First-principles data

We ran r2SCAN on ZnSn4 in #139 and found that its incompressibility is 52 GPa.
We ran r2SCAN on La4Ag3O4S4 in #121 and found that its incompressibility is 73 GPa.
When Hf6CoAs2 in #189 is calculated with r2SCAN, the incompressibility is 146 GPa.
We ran r2SCAN on V7Rh in #139 and found that its incompressibility is 214 GPa.
When Pr2CoPtO6 in #14 is calculated with r2SCAN+U, the incompressibility is 176 GPa.
We ran r2SCAN on B2 OsAl and found that its incompressibility is 257 GPa.
We ran r2SCAN+rVV10 on C14H15NO3S in P21 and found that its incompressibility is 12 GPa.
We ran r2SCAN on ScGe in #63 and found that its incompressibility is 95 GPa.